At the rev-vdW-DF2//r2SCAN+rVV10 level, a neutral C atom on Si's site in adsorbate-free Si(001)-(2×1) (in-plane supercell area 2.36 nm²) (remark: r2SCAN+rVV10 missed its lab check) shows an E(top layer) − E(layer 9) of -0.69 eV, an energy change on moving the atom from the ninth to the second layer of -0.18 eV, an energy of the atom in the third layer between the dimer rows relative to the ninth layer of 0.37 eV, a third-layer segregation energy under a dimer row, referenced to the ninth layer, negative if favourable of -0.64 eV, a ΔE_seg (L9 → L4, trough site between dimer rows), <0 favourable of 0.27 eV and an E(layer 4, under a dimer row) − E(layer 9) of -0.60 eV.
According to rev-vdW-DF2, Rh(111) with adsorbed CH3C(CH2)OH (remark: this method missed its lab check on binding energies) has an adsorption Gibbs free energy ΔG_ads(T, p) at T = 200 °C and p = 10 Pa, harmonic approximation of -0.01 eV, an adsorption Gibbs free energy ΔG_ads(T, p) at T = 300 °C and p = 10 Pa, harmonic approximation of 0.27 eV and an adsorption Gibbs free energy ΔG_ads(T, p) at T = 400 °C and p = 10 Pa, harmonic approximation of 0.55 eV.
At the r2SCAN with semicore states level, the 81 O atoms in a-InZnO (In:Zn = 1:3) (defect-free quenched configuration #2) (remark: such values missed their lab check; a learned potential made the glass) shows a mean absolute ¹⁷O quadrupolar coupling constant C_Q over all sites of 2.32 MHz, a magnitude of the ¹⁷O quadrupole coupling constant C_Q averaged over the 5 atoms with 3 metal nearest neighbors of 4.07 MHz, a magnitude of the ¹⁷O quadrupole coupling constant C_Q averaged over the 67 atoms with 4 metal nearest neighbors of 2.22 MHz and a magnitude of the ¹⁷O quadrupole coupling constant C_Q averaged over the 9 atoms with 5 metal nearest neighbors of 2.12 MHz.
At the r²SCAN level, an N dangling bond bonded to two Si, close to the interface of Si3N4 on polar Al0.25Ga0.75N faces (5.2 Å into the amorphous Si3N4 from interface 1, the metal face, (0001), of Al0.25Ga0.75N against Si3N4, total charge 0, reaction: N• + H2 → N-H + H) (remark: one path at one site in one model; only H's modes are counted; not checked against measurements) shows a zero-point vibrational energy (ZPVE) correction to the forward barrier height, with H of -0.102 eV, a zero-point energy of the transition state minus that of the reactant state, with deuterium of -0.072 eV, a ΔE_ZPE,rev (H) of -0.084 eV, a zero-point energy correction to the reverse barrier for deuterium of -0.059 eV, a change in reaction energy due to zero-point energy, for hydrogen of -0.019 eV and a ZPE correction to ΔE_rxn with D in place of H of -0.013 eV.
At the r2SCAN+rVV10//rev-vdW-DF2 level, Ti(N(CH3)2)(NH2) adsorbed on N/Ti-terminated TiN(100) (remark: the same calculation in rev-vdW-DF2 missed its lab check) shows a formation energy referenced to solid Ti and gas-phase CH4, NH3 and H2 of -0.12 eV.
At the r2SCAN+rVV10 level, the reaction B-C + NH3 → B-NH2 + H-C of one molecule with one B-C bond in non-crystalline SiBCN with 8 atom % H (represented by Si28B24N54C8H10) (local geometry of one 1.72 Å bond selected for an energetically low transition state: target B linked to 1 N and 2 C, outgoing C to 4 B with back bonds at 87°, 109° and 119° to the reacting bond) (remark: the glass is a bond-switching model; this glass's gap and easiest reactions may be those of defects) shows a ZPE correction to the energy of the unreacted molecule next to the bond (relative to the free gas and bare glass) of 0.17 eV, a ΔE_ZPE at the TS (vs. free gas + empty glass) of 0.05 eV and a ZPE correction to the reaction energy (from the gas-phase molecule and pristine glass) of 0.14 eV.
According to r²SCAN, an In atom (bonded to 5 O; 3.18 Å from the defect) at an O vacancy holding two H (charge +2; as one H on metal and a hydroxyl; the missing O was bonded to 3 In and 1 Ga; nearest metals In at 2.1 Å, In at 2.2 Å, Ga at 2.3 Å, In at 2.4 Å and Ga at 3.4 Å) in glassy InGaZnO4 (remark: not checked against measurements; a learned potential made the glass; without the cell's charged background, about 0.2 eV higher per unit of positive charge; with the core hole its sign may differ) has an initial-state In 1s core-level shift (CLS) from the mean In binding energy in the defect-free film of -0.17 eV and an initial-state chemical shift of the In 1s XPS binding energy from the same atom's defect-free value of -0.17 eV.
According to ωB97M-V/SMD//B3LYP-D4 with 12 explicit outer waters and a learned potential's vibrations, the aqueous conversion of [MnCl2(OH)(H2O)2]⁻ (trigonal bipyramidal, sextet) to [MnCl2(OH)(H2O)]⁻ (tetrahedral, sextet) (balanced by liquid water) (remark: not checked against measurements; unsure by about 10 kJ/mol) has a ΔG°(25 °C) of 15.0 kJ/mol.
At the a collision-limit estimate on ωB97M(2)//PBE0-D3(BJ) level, the gas-phase reaction AlMeF2 → AlF2 + Me (remark: not checked against measurements) shows an upper-limit estimate of log10(k∞ / s⁻¹) at T = 200 °C of -21.1, an upper-limit estimate of log10(k∞ / s⁻¹) at T = 300 °C of -14.3 and an upper-limit estimate of log10(k∞ / s⁻¹) at T = 400 °C of -9.5.
At the HSE06 on r2SCAN+rVV10 geometries level, layered hexagonal phase of GaN with a boron cation fraction of 4.17%, constrained to stay flat (wz (0001) in-plane lattice, ε∥ = +3%, 1 SQS, Ga46B2N48) (remark: not checked against measurements) shows a VBM relative to the wurtzite film's VBM (anion-aligned) of 0.18 eV and an E_CBM − E_CBM(wurtzite film), aligned at the anions of 0.18 eV.
At the HSE06 on r2SCAN+rVV10 geometries level, ilmenite-type BaTiO3 (stress-free, space group R-3) (remark: not checked against measurements; the ilmenite-type cell's phonons weren't tested) shows a computed electronic band gap of 5.28 eV.
According to LAK on r2SCAN geometries, a Ga atom (neighbours O at 1.82, 1.84 and 1.88 Å; H at 1.64 Å; nearest metal Zn at 2.97 Å; 1.64 Å from the defect) at an O vacancy holding one H (charge +1; as H on metal; the missing O was bonded to 1 Ga and 2 Zn; nearest metals Ga at 1.9 Å, Zn at 2.0 Å, Zn at 2.6 Å, Zn at 2.8 Å and Zn at 2.9 Å) in amorphous Ga-Zn oxide (Ga:Zn = 1:5) (remark: such values missed their lab check; a learned potential made the glass; includes a lasting rearrangement of the glass) has a ⁷¹Ga quadrupole coupling constant (C_Q) of 9.6 MHz and an electric field gradient asymmetry parameter of 0.38.
At the HSE06 on r2SCAN geometries level, a Ga atom (neighbours O at 1.78, 1.82 and 1.84 Å; nearest metal Ga at 2.62 Å; 5.09 Å from the defect) at an O vacancy (charge +1; the missing O was bonded to 1 Ga and 3 Zn; nearest metals Zn at 2.1 Å, Zn at 2.2 Å, Zn at 2.5 Å, Ga at 2.5 Å and Ga at 3.1 Å) in In-Ga-Zn oxide (amorphous, 1:3:6 metal atomic ratio) (remark: a learned potential made the glass; this form is never the stable one in HSE06) shows a s-projected atomic spin population (PAW sphere) of 0.039 electrons, an on-site p spin magnetisation within the PAW radius of 0.091 electrons and a spin-up minus spin-down d occupation in the atom's PAW sphere of 0.023 electrons.
According to ωB97X-D3(BJ), gaseous CFI2⁻ (singlet, anion of: fluorodiiodomethyl radical) has an interatomic distance d(C-F) of 1.353 Å, a C–I interatomic distance (central atom to ligand) of 2.336 Å, a F–C–I interatomic angle of 102 degrees and an I–C–I angle of 102 degrees.
At the r2SCAN + Landauer transport level, the fcc Ir(111)/bcc W(110)/fcc Ir(111) trilayer with a spacer 7 atomic planes thick (lowest layer named first, shared in-plane supercell holding 15:14:15 surface cells, peak strain 1.8%, angle between close-packed rows across the lower interface 11°, across the upper 11°, metal on the two sides in twinned orientations) (remark: this method missed its lab check on sharp joins of pure metals; an idealized interface) shows a RA product of 2.47 fΩ m², a R̄ of 82.3 % and a ballistic Landauer conductance per unit area of 0.3333 ×10¹⁵ S/m².
According to RPBE ΔSCF on r2SCAN+rVV10 geometries, a surface Ru atom (bonded to O and 9 Ru, and to 2 C of the adsorbate; 1.0 Å below the adsorbate-free surface's top heavy atom) beside intact adsorbed benzaldehyde on Ru(0001) with one hcp-bound O atom per four top-layer Ru atoms (2×2 periodicity) (coverage 0.99 × 10¹⁴ cm⁻²) (remark: its lab check passed, but had no case like this; a bond of the surface opens) has a Ru 3d5/2 binding energy (referenced to the Fermi level, calibrated to one measured line) of 280.01 eV and an EB(Ru 3d5/2) − EB(substrate Ru 3d5/2) of 0.02 eV.